Computed values

Within PET-OMAD-S (machine-learned potential), the In2GeSTe2 (110) surface in I4mm, tetragonal (film thickness 5.9 Å) is found to have a surface energy of 0.17 J/m^2.
Bi at the Sn position (Bi_Sn) in Ni6SnSe2 in Cm, monoclinic (substituted fraction x = 1/4) was studied in DFT-r2SCAN, where its density of states within about 0.4 eV of the Fermi energy equals 0.721 states/eV per atom.
Neutral H at an interstitial site (H_i) in Pd4AuAl in C2/m, monoclinic (36-atom simulation cell, with respect to the elemental phases) was studied in DFT-PBEsol, where its ΔEf equals 0.03 eV.
Within DFT-r2SCAN, a neutral native N interstitial (N_i) in Ac2NOCl in P3m1, trigonal (30 atoms per supercell) is found to have a total magnetic moment per cell of 1 Bohr magnetons and a highest spin moment of any atom of 0.245 Bohr magnetons.